stack of two oppositely oriented ZrSe₂ monolayers in the AbC CbA arrangement, at -2% biaxial strain, sites lettered from the bottom, anions in capitals
functional: LDA
remark: not checked against measurements; rough, as the gap is nearly or fully closed
energy relative to AbC AcB stacking: 57.72 meV per unit cell
interlayer spacing between the facing atomic planes: 3.397 Å

an antiparallel bilayer of PtS2 in AbC CbA stacking, at +2% biaxial strain, sites lettered from the bottom, anions in capitals
functional: r2SCAN+rVV10
remark: not checked against measurements
energy relative to AbC AcB stacking: 109.92 meV per unit cell
interlayer spacing between the facing atomic planes: 3.741 Å